Computed values

crystal & space group & system & method & remark & result \\
\hline
Sr7Pd2Ag2 & Imm2 & - & HSE06 & - & electronic DOS in a window of about ±0.4 eV centered on the Fermi energy 0.508 states/eV per atom \\
(110)-oriented cubic Rb$_{2}$ReBr$_{6}$ surface & Fm-3m, no. 225 & 11.1 Å thick film & HSE06 & not the ground state & ionization potential (IP) 6.8 eV \\
monoclinic Al$_{2}$B$_{4}$N$_{5}$As & Cm, no. 8 & neutral vacancy on the Al sublattice (V$_{Al}$) (site 2 of 2), 24-atom simulation cell, with respect to the elemental phases & r2SCAN & - & E$_{f}$ 5.1 eV \\
monoclinic Au$_{4}$In & C2/m, no. 12 & neutral N in an interstitial position (N$_{i}$), calculated in a cell of 30 atoms & r2SCAN & - & electronic DOS in a window of about ±0.4 eV centered on the Fermi energy 0.284 states/eV per atom \\
orthorhombic Sr$_{2}$Fe$_{3}$O$_{3}$S$_{2}$ & Pbam, no. 55 & neutral vacancy on the Sr sublattice (V$_{Sr}$), calculated in a cell of 40 atoms & PBEsol & - & electronic DOS in a window of about ±0.4 eV centered on the Fermi energy 0.589 states/eV per atom; spin polarisation near the Fermi level -28.31 %; M$_{tot}$ per cell 42.81 μB; maximum local spin moment 3.111 μB \\
tetragonal CoAgCu$_{4}$ & P4mm, no. 99 & neutral Ag antisite on the Co site (Ag$_{Co}$), calculated in a cell of 54 atoms & r2SCAN & - & average displacement of first-nearest-neighbor atoms away from the defect site 0.056 Å; largest displacement of a host atom 0.074 Å \\
(010)-oriented orthorhombic InBiO$_{4}$ surface & Cmmm, no. 65 & 10.6 Å thick film & r2SCAN+D3(BJ)-ATM & - & electron affinity (EA) 7.2 eV \\
Ga3Al2NP4 & Cm & (010) surface, 3.7 Å film & HSE06 & - & calculated direct band gap 3.129 eV \\
orthorhombic Ba$_{2}$CuO$_{3}$ & Immm, no. 71 & - & vdW-DF3-opt1 & - & electronic DOS in a window of about ±0.4 eV centered on the Fermi energy 0.127 states/eV per atom \\
NbW2Mo8 & C2/m & neutral W vacancy, 33-atom cell, from the pure elements & r2SCAN & - & E$_{f}$ 3.6 eV \\
stannite Cu$_{2}$ZnSnSe$_{4}$ & - & Si at the Sn position (Si$_{Sn}$), 1 out of 4 & PBEsol & - & substitution energy 0.0 eV \\
monoclinic TaRu$_{5}$ & C2/c, no. 15 & neutral Ru antisite on the Ta site (Ru$_{Ta}$), 36-atom cell, Ru-rich growth conditions & r2SCAN & - & E$_{f}$ 0.4 eV \\